Computed values

Q: What does HSE06 hybrid DFT give for Cu₂SiSe₃ (space group No. 14)?
A: The computed bandgap energy is 1.92 eV.

Q: What does the study of adsorption in BEEF-vdW (on RPBE's structures) give for a (11-22)-oriented surface of ordered Ta₀.₅Nb₀.₅Si₂ (space group No. 180)?
A: The BEEF-vdW error estimate for E_ads(H) is 0.12 eV.

Q: What does r2SCAN+rVV10 give for Mg2MnN2 (space group C2/m)?
A: The atomic volume is 11.8 Å3/atom.

Q: What does the study of adsorption in BEEF-vdW (on RPBE's structures) give for a (11-1)-oriented surface of Hf₅YS₈ (space group No. 8) (slab: large)?
A: The BEEF-vdW error estimate for E_ads(H) is 0.13 eV.